Q: What does r2SCAN+rVV10 give for Be+Si co-substituted AlN in the zinc blende structure (cation site fractions: Be 25%, Si 25%) (stress-free, one quasi-random Al24Be12Si12N48 cell)?
A: The effective coordination number of Al is 3.9, the mean bond length of Al is 1.869 Å, the effective coordination number of Si is 3.9, the mean bond length of Si is 1.755 Å, the effective coordination number of Be is 3.7 and the mean bond length of Be is 1.780 Å.

Q: What does r2SCAN+rVV10 give for AlN:Zn,Hf (8.33 and 8.33 cat%, respectively), layered hexagonal structure with the layers fixed flat (clamped to the wurtzite phase's (0001) plane at -3% biaxial strain, one quasi-random Al40Zn4Hf4N48 cell)?
A: The effective coordination number of Al is 3.2, the mean bond length of Al is 1.770 Å, the effective coordination number of Zn is 3.1, the mean bond length of Zn is 1.865 Å, the effective coordination number of Hf is 3.7 and the mean bond length of Hf is 1.962 Å.

Q: What does r2SCAN+rVV10 give for Hf₀.₅Zr₀.₅O₂ in the tetragonal P42/nmc structure with Al replacing 6.25% of the cations and F replacing 3.12% of the anions (stress-free, one quasi-random Hf15Zr15Al2O62F2 cell)?
A: The effective coordination number of Al is 4.6, the mean bond length of Al is 1.860 Å, the effective coordination number of Hf is 6.5, the mean bond length of Hf is 2.129 Å, the effective coordination number of Zr is 6.5 and the mean bond length of Zr is 2.139 Å.

Task: estimate the r2SCAN+rVV10 result for (Al, W):Hf₀.₅Zr₀.₅O₂, antipolar orthorhombic Pbca, Al/(all cations) = 6.25%, W/(all cations) = 3.12% (stress-free, one quasi-random Zr15Hf14Al2WO64 cell).
Answer: effective coordination number of Al 5.5, mean bond length of Al 1.968 Å, effective coordination number of Hf 6.8, mean bond length of Hf 2.132 Å, effective coordination number of Zr 6.8 and mean bond length of Zr 2.144 Å